formula; symmetry; functional; result
HfI2Cl; Amm2; r²SCAN with spin-orbit coupling; "Rashba coupling strength αR at the bottom of the conduction band in r2SCAN 0.32 eV Å; proportion of conduction band edge spin polarization along one axis, r2SCAN meta-GGA 93 %; overall weight of one spin axis in the CB-edge spin texture with the r2SCAN meta-GGA 93 %; valley splitting Δv of the valence band edge at the r²SCAN level 0.000 meV"
KSnAs; P63mc; r²SCAN with spin-orbit coupling; "Rashba coupling strength αR at the bottom of the conduction band in r2SCAN 0.56 eV Å; proportion of conduction band edge spin polarization along one axis, r2SCAN meta-GGA 50 %; overall weight of one spin axis in the CB-edge spin texture with the r2SCAN meta-GGA 50 %; valley splitting Δv of the valence band edge at the r²SCAN level 0.000 meV"
sodium iodate (NaIO3); R3c; r²SCAN with spin-orbit coupling; "Rashba coupling strength αR at the bottom of the conduction band in r2SCAN 0.57 eV Å; valley splitting Δv of the valence band edge at the r²SCAN level 0.000 meV"
bismuth telluroiodide (BiTeI); P3m1; r²SCAN with spin-orbit coupling; "Rashba coupling strength αR at the bottom of the conduction band in r2SCAN 3.03 eV Å; proportion of conduction band edge spin polarization along one axis, r2SCAN meta-GGA 50 %; overall weight of one spin axis in the CB-edge spin texture with the r2SCAN meta-GGA 50 %; valley splitting Δv of the valence band edge at the r²SCAN level 0.000 meV"
Zn3Al2Sb2Te3; Imm2; r²SCAN with spin-orbit coupling; "Rashba coupling strength αR at the bottom of the conduction band in r2SCAN 0.04 eV Å; valley splitting Δv of the valence band edge at the r²SCAN level 0.000 meV"
Cs2GeI4Br2; Imm2; r²SCAN with spin-orbit coupling; "Rashba coupling strength αR at the bottom of the conduction band in r2SCAN 0.72 eV Å; proportion of conduction band edge spin polarization along one axis, r2SCAN meta-GGA 99 %; overall weight of one spin axis in the CB-edge spin texture with the r2SCAN meta-GGA 98 %; valley splitting Δv of the valence band edge at the r²SCAN level 0.000 meV"
NiZr2S4; Cm; r²SCAN with spin-orbit coupling; "Rashba coupling strength αR at the bottom of the conduction band in r2SCAN 0.10 eV Å; proportion of conduction band edge spin polarization along one axis, r2SCAN meta-GGA 57 %; overall weight of one spin axis in the CB-edge spin texture with the r2SCAN meta-GGA 55 %; valley splitting Δv of the valence band edge at the r²SCAN level 0.000 meV"
BiReO4(TeO3); P21; r²SCAN with spin-orbit coupling; "Rashba coupling strength αR at the bottom of the conduction band in r2SCAN 0.52 eV Å; proportion of conduction band edge spin polarization along one axis, r2SCAN meta-GGA 100 %; overall weight of one spin axis in the CB-edge spin texture with the r2SCAN meta-GGA 100 %; valley splitting Δv of the valence band edge at the r²SCAN level 0.000 meV"
GaAlTe2; Cm; r²SCAN with spin-orbit coupling; "Rashba coupling strength αR at the bottom of the conduction band in r2SCAN 0.26 eV Å; proportion of conduction band edge spin polarization along one axis, r2SCAN meta-GGA 54 %; overall weight of one spin axis in the CB-edge spin texture with the r2SCAN meta-GGA 53 %; valley splitting Δv of the valence band edge at the r²SCAN level 0.000 meV"
LiCu2RhCl6; C2; r²SCAN with spin-orbit coupling; "Rashba coupling strength αR at the bottom of the conduction band in r2SCAN 0.03 eV Å; valley splitting Δv of the valence band edge at the r²SCAN level 0.000 meV"
chalcopyrite LGSe; -; r²SCAN with spin-orbit coupling; "Rashba coupling strength αR at the bottom of the conduction band in r2SCAN 0.01 eV Å; valley splitting Δv of the valence band edge at the r²SCAN level 0.000 meV"